According to HSE06+D3(BJ), a sheet of V2O5 (P21/c) (1 layer) (remark: doubtful) has a hole effective mass (harmonic mean over directions) of 5.360 m_e.
According to r²SCAN, ordered LaIn0.5Ga0.5O3 (#12) (remark: doubtful) has a hole effective mass (harmonic mean over directions) of 1.660 m_e.
At the HSE level, ordered Sr0.5Ca0.5UO4 (#10) (remark: doubtful) shows a hole effective mass (harmonic mean over directions) of 2.990 m_e.
According to r²SCAN+D3(BJ), Rb2InGaAs2O (#8) (remark: doubtful) has a hole effective mass (harmonic mean over directions) of 0.409 m_e.
According to r²SCAN, FrK2As (#225) (remark: doubtful) has a hole effective mass (harmonic mean over directions) of 0.408 m_e.
At the optB86b-vdW+U+SOC level, RbCrSe2 (P-3m1) shows a hole effective mass (harmonic mean over directions) of 0.484 m_e, a largest local magnetic moment (spin contribution) of 3.259 Bohr magnetons and a largest absolute orbital contribution to an atom's magnetic moment of 0.003 Bohr magnetons.
According to r²SCAN, LiNbOsSn (F-43m) has a hole effective mass (harmonic mean over directions) of 0.479 m_e.
At the GGA-PBEsol level, ordered PbS0.25Te0.625Se0.125 (#10) (remark: doubtful: the gap is so narrow that the bands may be inverted) shows a hole effective mass (harmonic mean over directions) of 0.097 m_e.
At the r²SCAN+D3(BJ) level, CuP2BiSe6 (#148) shows a hole effective mass (harmonic mean over directions) of 0.968 m_e.
According to r²SCAN, ordered Cd0.6Hg0.4Se0.2S0.8 (#44) has a hole effective mass (harmonic mean over directions) of 0.218 m_e and an excess enthalpy over a mechanical mixture of Imm2 Cd3Hg2Se5 and Imm2 Cd3Hg2S5 of 8.481 meV/atom.
At the GGA-PBEsol level, Li4AlGa3Se8 (I-4m2) (remark: doubtful) shows a hole effective mass (harmonic mean over directions) of 0.687 m_e.
At the GGA-PBEsol level, Ba3SrCa4Sn4 (Pm) (remark: doubtful: the gap is so narrow that the bands may be inverted) shows a hole effective mass (harmonic mean over directions) of 0.411 m_e.
According to r²SCAN, ordered HfSn0.5Ge0.5O4 (#119) has a hole effective mass (harmonic mean over directions) of 1.557 m_e and an excess enthalpy over a mechanical mixture of I41/amd HfGeO4 and I41/amd HfSnO4 of 11.28 meV/atom.
At the optPBE-vdW level, ordered Cs0.5K0.5TiO6I (#5) (remark: doubtful) shows a hole effective mass (harmonic mean over directions) of 3.760 m_e.
At the GGA-PBEsol level, SrBaCdPbTe4 (#2) (remark: doubtful) shows a hole effective mass (harmonic mean over directions) of 0.506 m_e.
At the GGA-PBEsol level, CdMg5O6 (#8) (remark: doubtful) shows a hole effective mass (harmonic mean over directions) of 2.414 m_e.
At the GGA-PBEsol level, Rb2Cd2OSeS (#2) shows a hole effective mass (harmonic mean over directions) of 0.628 m_e and an excess enthalpy over a mechanical mixture of C2/m Rb2Cd2OSe2 and C2/m Rb2Cd2OS2 of 1.994 meV/atom.
According to GGA-PBEsol, ordered Zn2Si0.5Ge0.5O4 (#82) has a hole effective mass (harmonic mean over directions) of 2.838 m_e, an optical transition energy (median) of 9.666 eV and an excess enthalpy over a mechanical mixture of I-42d Zn2SiO4 and I-42d Zn2GeO4 of 3.347 meV/atom.
According to rVV10, a sheet of WSSe (Pm) (4 layers) has a hole effective mass (harmonic mean over directions) of 0.814 m_e.
According to r²SCAN+rVV10, Bi2PoSe2 (#160) has a hole effective mass (harmonic mean over directions) of 0.322 m_e.
According to rVV10, a 2D sheet of CoO8Cl2 (#148) (2-layer stack) has a hole effective mass (harmonic mean over directions) of 5.769 m_e and a largest local magnetic moment (spin contribution) of 2.564 Bohr magnetons.
According to HSE, BeZn3Te3S (#160) has a hole effective mass (harmonic mean over directions) of 0.350 m_e and an excess enthalpy over a mechanical mixture of P-43m BeZn3Te4 and P-43m BeZn3S4 of 49.39 meV/atom.
According to GLLB-SC, ordered MoS0.75Te1.25 (#8) has a hole effective mass (harmonic mean over directions) of 1.440 m_e.
At the r²SCAN+rVV10 level, ordered Ga0.6Al0.4As0.6Sb0.4 (#8) shows a hole effective mass (harmonic mean over directions) of 0.161 m_e.
At the HSE level, ordered Rb0.5Na0.5PbSb0.5As0.5 (#8) shows a hole effective mass (harmonic mean over directions) of 0.397 m_e and an excess enthalpy over a mechanical mixture of P3m1 RbNaPb2As2 and P3m1 RbNaPb2Sb2 of 7.697 meV/atom.
At the r²SCAN level, ScCuOS (#129) shows a hole effective mass (harmonic mean over directions) of 0.848 m_e, a shear modulus (VRH average) of 28.98 GPa, a polycrystalline Young's modulus (Hill) of 79.89 GPa, an elastic stiffness constant C11 of 220.4 GPa and an elastic stiffness constant C12 of 71.66 GPa.
At the HSE level, MgHgPbSiP4 (#82) shows a hole effective mass (harmonic mean over directions) of 0.292 m_e and an excess enthalpy over a mechanical mixture of I-4 MgHgSi2P4 and I-4 MgHgPb2P4 of 3.694 meV/atom.
At the r²SCAN level, AuAsO4 (#15) shows a hole effective mass (harmonic mean over directions) of 2.336 m_e, a shear modulus (VRH average) of 15.67 GPa, a polycrystalline Young's modulus (Hill) of 39.73 GPa, an isotropic Poisson ratio (VRH) of 0.268, a polycrystalline longitudinal elastic wave velocity vl of 2.854 km/s and a transverse elastic wave velocity in the polycrystal of 1.608 km/s.
At the LDA level, CsSrBi (#129) (remark: doubtful) shows a hole effective mass (harmonic mean over directions) of 0.961 m_e.
At the N12 level, La3NOS2 (#12) (remark: doubtful) shows a hole effective mass (harmonic mean over directions) of 4.234 m_e.
According to HSE, GaPTe2Se2 (#1) (remark: doubtful) has a hole effective mass (harmonic mean over directions) of 0.493 m_e.
According to r²SCAN+rVV10, a sheet of WMoS3Se (C2/m) (2 layers) has a hole effective mass (harmonic mean over directions) of 1.289 m_e.